formula; symmetry; case; functional; result; experiment
Cd6HgTe7; P1; neutral H interstitial, 28-atom cell; HSE06; "calculated largest energy gap near the Fermi level 1.057 eV; calculated occupied-unoccupied gap 0.000 eV"; -
In3Ga3S2Te4; Cm; -; HSE06+D3(BJ); "calculated largest energy gap near the Fermi level 1.368 eV; calculated occupied-unoccupied gap 1.368 eV"; -
NiAs-type BaO; P63/mmc; As substituting for O, 1 in 24; HSE06; "calculated largest energy gap near the Fermi level 1.341 eV; calculated occupied-unoccupied gap 1.341 eV; net μ_spin per cell 1 μ_B"; undoped BaO (Fm-3m): band gap 3.9 eV
HgTl₂SnI₄; No. 12; -; WC; "calculated largest energy gap near the Fermi level 1.417 eV; calculated occupied-unoccupied gap 1.417 eV"; -
KAuS₃; No. 15; -; HSE06; "calculated largest energy gap near the Fermi level 2.740 eV; calculated occupied-unoccupied gap 2.740 eV"; -
Bi₂SSe₂; No. 12; Pb replacing Bi, sublattice concentration 1/14; LDA; "calculated largest energy gap near the Fermi level 0.376 eV; calculated occupied-unoccupied gap 0.000 eV"; -
rhombohedral perovskite LaGaO₃; -; Ti replacing Ga, Ti doping level: 12.5%; PBEsol+U; "calculated largest energy gap near the Fermi level 2.613 eV; calculated occupied-unoccupied gap 1.221 eV"; undoped LaGaO3 (orthorhombic perovskite, Pnma): band gap 4.4 eV
GeSi₁₃; No. 44; -; M06-2X; "calculated largest energy gap near the Fermi level 3.103 eV; calculated occupied-unoccupied gap 3.103 eV"; -